Computed values

Calculations on a nitrogen-on-oxygen substitution (site 1 of 2) in trirutile Bi$_{2}$MgO$_{6}$ (site fraction 1/24) with r2SCAN yield a net spin magnetic moment per cell of 1 μB and a largest on-site spin moment of 0.862 μB.

Calculations on triclinic Fe$_{2}$S$_{6}$Se$_{9}$Zn$_{13}$ (#1) (short dopant–dopant distance) with TASK yield a net spin magnetic moment per cell of 8 μB and a largest on-site spin moment of 3.600 μB.

With BLYP, we obtain for a neutral copper interstitial in rhombohedral B$_{2}$KO$_{6}$Sb (#148) (cell size N$_{atoms}$ = 40) (remark: doubtful) a net spin magnetic moment per cell of 0.000 μB and a largest on-site spin moment of 0.000 μB.

With r2SCAN, we obtain for a sodium-on-potassium substitution in a sheet of Br$_{4}$KOOs (site fraction 1/4) (remark: doubtful: the cells may be in different spin or electronic states, so their differences needn't come from the stated change) a net spin magnetic moment per cell of 2.764 μB.